First-principles data

Calculations on C12H14N4O6Zn [P-1] (at 1 GPa) with r2SCAN+D4 yield an electron effective mass m* of 1.64 m_0.
With WC, we obtain for KAgC$_{2}$N$_{2}$ [R$\bar{3}$m] an electron effective mass m* of 0.93 m_0.
With r2SCAN+D3(BJ), we obtain for Pd3V2S8 [P-3m1] an electron effective mass m* of 0.88 m_0.
Calculations on Sr$_{2}$GeS$_{3}$ [C2/c] with TASK yield an electron effective mass m* of 0.79 m_0.